Calculated properties

Si2N2O (Cmc21), C on N's site next to a vacancy of O, in its lowest form at each charge
functional: r2SCAN
remark: not checked against measurements
V_rel (q = 0): -3.8 Å3

wurtzite BeO (P63mc), interstitial He, in the lowest form on its migration path
functional: r2SCAN
remark: not checked against measurements
V_rel (q = 0): 4.3 Å3

Re (P6_3/mmc), N_i, most favorable position, N 6-fold coordinated by Re
functional: r2SCAN
remark: rough, from a coarse k-mesh
defect relaxation volume: 6.3 Å3

wurtzite GaN (P6_3mc), (Li_Ga–Li_i) defect complex, most favourable atomic arrangement for each defect charge
functional: HSEsol
remark: not checked against measurements
relaxation volume in charge state +1 with the Fermi level at the valence band maximum: 6.9 Å3
relaxation volume of the defect with charge +1, electron chemical potential at the CBM: 12.7 Å3
gradient of formation energy against tensile biaxial strain, (001) plane, charge +1, p-type limit (EF at VBM): -190 meV/%
dE_f/dε for uniaxial stress ∥ [100] (ε > 0 in tension, q = +1, EF = E_VBM, min. over orientations): -70 meV/%
formation energy change per unit tensile strain under [100] uniaxial stress, highest value over orientations, q = +1, EF at the valence band maximum: -60 meV/%